SiO₂(101) (α-cristobalite, 4.9 single silanols/nm²), band of the antisymmetric deformation of CH3 bonded to N (the lower in wavenumber of 2 such; one mode per cell) at the reacting site before the step O-Hf(NEtMe)(OH)2* + H2O → O-Hf(OH)3* + HNEtMe (earlier: Hf(NEtMe)4 binds at O-H and loses NEtMe as HNEtMe, then H2O replaces the grafted group's NEtMe with OH, releasing HNEtMe (twice)), 1.6 nm² surface cell | PBEsol (remark: not checked against measurements; rough, from few k-points) | absolute IR intensity A per cell (E ∥ surface, both directions summed): 5.9 km/mol